reaction Ru(C2H5)Cp(CO)2* → Ru(C2H4)Cp(CO)2* + H* on Ru(0001) precovered with 7.5 NH per nm², 1.59 nm² cell by harmonic transition-state theory on r2SCAN+rVV10//rev-vdW-DF2 (remark: the same calculation in rev-vdW-DF2 missed its lab check on clean surfaces' barriers; may be too fast, as any rise to the separated fragments isn't counted) → log10 of the forward rate coefficient in s⁻¹ at 200 °C 2.3, log10 of the forward rate coefficient in s⁻¹ at 300 °C 4.0, log10 of the forward rate coefficient in s⁻¹ at 400 °C 5.1, log10 of the unblocked reaction probability per gas-surface encounter at 300 °C (no blocking by the layer) 0.0
Langmuir-Hinshelwood step hfac* + CH3CH2OH* → Hhfac* + CH3CH2O* on Rh(111), Hhfac: hexafluoroacetylacetone (enol), hfac: hexafluoroacetylacetonate by harmonic transition-state theory on r2SCAN+rVV10//rev-vdW-DF2 (remark: the same calculation in rev-vdW-DF2 missed its lab check on barriers; a lower minimum lies just before the saddle; the slab's lower magnetic state isn't used) → log10 k_fwd (s⁻¹ per site, unit coverages) at 200 °C 11.0, log10 k_fwd (s⁻¹ per site, unit coverages) at 300 °C 11.0, log10 k_fwd (s⁻¹ per site, unit coverages) at 400 °C 11.0
surface reaction MoBr4_ads → MoBr3_ads + Br_ads on single-crystal Mo(321) by harmonic transition-state theory on RPBE//rev-vdW-DF2 (remark: it probably has a faster way to split; further bonds break past the saddle) → log10 of the forward rate coefficient in s⁻¹ at 200 °C 11.7, log10 of the forward rate coefficient in s⁻¹ at 300 °C 11.9, log10 of the forward rate coefficient in s⁻¹ at 400 °C 12.0, log10(k_rev/s⁻¹) at 300 °C, per site at unit coverages 7.0, log10 of the reactive uptake coefficient per gas-surface collision at T = 300 °C 0.0